Simulation summary

With DFT-r2SCAN, we obtain for Nb diffusion along the Σ5(310)[001] STGB in fcc Rh (remark: this method missed its lab check; may depend on the cell's width) a Q along [001] (formation + migration) of 1.64 eV, an activation energy in the easiest direction minus the bulk value of -2.04 eV and a lowest grain-boundary diffusion activation energy relative to bulk, including the segregation energy of -2.26 eV.